Computed values

* Cd$_6$Se$_4$TeS in Cm, no. 8: r²SCAN CBM effective mass 0.10 mₑ
* NaKSeS in P3m1, no. 156: PBEsol CBM effective mass 0.23 mₑ
* RbAgHfF$_6$ in P312, no. 149: r²SCAN CBM effective mass 0.69 mₑ
* K$_2$CaPbBr$_6$ in R3, no. 146: PBEsol CBM effective mass 0.76 mₑ
* Na$_2$Ga$_2$TeSe$_3$ in C2, no. 5: r²SCAN CBM effective mass 0.24 mₑ
* Y2LuAlS6 in R3: HSE06 CBM effective mass 0.98 mₑ
* Ga$_3$Al$_2$As$_4$Sb in Cm, no. 8: HISS CBM effective mass 0.36 mₑ
* ordered In$_2$Se$_{1.5}$S$_{1.5}$ in Cm, no. 8: optB88-vdW (remark: doubtful) CBM effective mass 0.35 mₑ